r2SCAN run on PrB₂C₂ (P4/mbm, no. 127) finished: interband ε2 at 3 eV = 3.9, interband ε2 at 5 eV = 4.9